## NbAs in #109, freestanding 0.69-nm-thick (100)-oriented thin film, 4 layers of atoms, upper face decorated with ordered fluorine adatoms (2.4 nm⁻²), J ∥ [010], T = 300 K
PBEsol on rescaled r2SCAN geometries results
remark: not checked against measurements; a slightly lower magnetic state may exist
width-normalized ballistic conductance at ΔEF = -0.2 eV: 3.86 G₀/nm
width-normalized ballistic conductance at ΔEF = -0.1 eV: 2.97 G₀/nm
width-normalized ballistic conductance at ΔEF = +0.1 eV: 3.43 G₀/nm
width-normalized ballistic conductance at ΔEF = +0.2 eV: 3.00 G₀/nm